Computed values

- ZnS2 (Pa-3): r2SCAN meta-GGA cohesive energy 2.95 eV per atom
- monoclinic PbCrO4: vdW-DF-cx isotropic shear modulus 22.1 GPa, isotropic Young's modulus 57.9 GPa, isotropic Poisson's ratio 0.308, elastic constant C11 113 GPa, elastic constant C12 22.2 GPa, elastic constant C13 32.0 GPa